At the PET-OMat-S (machine-learned potential) level, Hg3SSeTe (Imm2) (remark: without LO-TO splitting) shows a highest Γ-point phonon frequency of 200 1/cm.
At the rVV10 level, trigonal ZrPtS3Te (P3m1, No. 156) (+1% biaxial strain in the (0001) plane) (remark: without LO-TO splitting) shows a highest Γ-point phonon frequency of 295 1/cm.
According to optPBE-vdW, tetragonal InSn (P4/mmm, No. 123) has an atomic volume of 29 A^3/atom.
At the r2SCAN level, tetragonal CaTiIr (P4/nmm, No. 129) shows a ρ of 7.005 g/cm^3, a mean nearest-neighbour (NN) spacing of 2.770 Å, an a-axis lattice constant of 4.274 Å, a c-axis lattice parameter of 7.273 Å and an average distance from the Ti site to its 4 nearest neighbors of 2.522 Å.
According to PBEsol, tetragonal TiNb2N (P4/nmm, No. 129) (remark: without LO-TO splitting) has a highest Γ-point phonon frequency of 628 1/cm.
At the PBEsol level, InAl3N2As2 (P3m1) (at 20 GPa) shows a calculated bandgap energy of 0.0 eV.
According to PET-MAD-S 1.6 (machine-learned potential), tetragonal LaTiPt2Ga (I-4m2, No. 119) has a shear modulus (VRH average) of 25.17 GPa, a Hill-averaged Young's modulus of 70.59 GPa, a C11 of 140.9 GPa, a C12 of 98.65 GPa, a C13 of 114.5 GPa and a C33 of 155.3 GPa.
According to evGW@r2SCAN, rhombohedral ordered Rb0.8K0.2H (R-3m, No. 166) has a calculated bandgap energy of 6.4 eV.
At the PBEsol level, trigonal TiMo2Si2C5 (P3m1, No. 156) (remark: without LO-TO splitting) shows a highest Γ-point phonon frequency of 781 1/cm.
At the r2SCAN+D4 level, orthorhombic RbO2Cl (Cmcm, No. 63) (+1.8% shear strain between [001] and [100]) shows a static dielectric constant κ of 5.
At the MACE-MPA-0 (machine-learned potential) level, ZnLaYAl (F-43m) shows a shear modulus (VRH average) of 30.10 GPa, a Hill-averaged Young's modulus of 75.95 GPa, a C11 of 77.53 GPa, a C12 of 40.82 GPa, a C44 of 41.94 GPa and a ν_VRH of 0.261.
According to OFR2, tetragonal Ni2AuGa (P4/mmm, No. 123) has an atomic volume of 13 A^3/atom.
According to DD-RSH-CAM, trigonal Cd2HgZnTe4 (P3m1, No. 156) has a calculated lowest direct bandgap of 1.240 eV.
At the HISS level, monoclinic ScNbO4 (C2/m, No. 12) shows an atomic volume of 13 A^3/atom.
At the optB88-vdW level, trigonal Ba2BO3Br (P321, No. 150) shows a max. Γ phonon freq. (computed cell) of 1214 1/cm.
According to HISS, YCo2SiAs (I4mm) has a calculated bandgap energy of 0.0 eV.